{"compound": "Al15WO24", "space_group": "R32, no. 155", "method": "r2SCAN", "K_0 [GPa]": 254}
{"compound": "ZnMo2O4", "space_group": "C2/c, no. 15", "method": "r²SCAN+U", "K_0 [GPa]": 168}
{"compound": "WMo2Fe3Ge3", "space_group": "P3m1", "method": "r2SCAN", "K_0 [GPa]": 224}
{"compound": "LuZnBe(PO4)F4", "space_group": "I-4m2, no. 119", "method": "r2SCAN", "K_0 [GPa]": 131}
{"compound": "NiHf6Te8", "space_group": "R-3", "method": "r2SCAN", "K_0 [GPa]": 25}
{"compound": "Cs6CaV2O8Te", "space_group": "P-3m1", "method": "r2SCAN", "K_0 [GPa]": 24}
{"compound": "CsNaLu2Te4", "space_group": "P6_3/mmc, no. 194", "method": "r²SCAN+rVV10", "K_0 [GPa]": 34}
{"compound": "NaSr7O7F", "space_group": "P2_13, no. 198", "method": "PBEsol", "K_0 [GPa]": 81}
{"compound": "Ba5Sn3O", "space_group": "I4/mcm, no. 140", "method": "r²SCAN+rVV10", "K_0 [GPa]": 24}
{"compound": "AcRuSi", "space_group": "P4/nmm", "method": "r2SCAN", "K_0 [GPa]": 49}
{"compound": "Mg2MnO4", "space_group": "P4_122, no. 91", "method": "r2SCAN", "K_0 [GPa]": 168}
{"compound": "Ni3CdN", "space_group": "Pm-3m, no. 221", "method": "r2SCAN", "K_0 [GPa]": 203}
{"compound": "Na3LiMo6Se8", "space_group": "P-1, no. 2", "method": "r2SCAN", "K_0 [GPa]": 48}
{"compound": "MnHfMoO7", "space_group": "P-3", "method": "r²SCAN+U+rVV10", "K_0 [GPa]": 73}
{"compound": "Y7InN7", "space_group": "P4/mmm", "method": "PBEsol", "K_0 [GPa]": 131}
{"compound": "Y3Cu5", "space_group": "Cmcm", "method": "r2SCAN", "K_0 [GPa]": 77}
{"compound": "Cs2CuGaP2", "space_group": "P4_2/m, no. 84", "method": "r2SCAN", "K_0 [GPa]": 27}
{"compound": "GaRhO3", "space_group": "R-3, no. 148", "method": "r2SCAN", "K_0 [GPa]": 236}
{"compound": "Al3BC3", "space_group": "R3c", "method": "r2SCAN", "K_0 [GPa]": 178, "experiment": "Al3BC3 (phase not stated): bulk modulus 123 GPa (ceramic)"}
{"compound": "Zr3NbO", "space_group": "Pm-3m, no. 221", "method": "r2SCAN", "K_0 [GPa]": 150}
{"compound": "Y6Hf12Ga4N9", "space_group": "C2/m, no. 12", "method": "r2SCAN", "K_0 [GPa]": 157}
{"compound": "Y2Ni", "space_group": "P3m1, no. 156", "method": "r2SCAN", "K_0 [GPa]": 56}
{"compound": "LuGaO3", "space_group": "R-3, no. 148", "method": "r2SCAN", "K_0 [GPa]": 192}
{"compound": "RbSc4FeIrTe2", "space_group": "P4/mmm, no. 123", "method": "r2SCAN", "K_0 [GPa]": 37}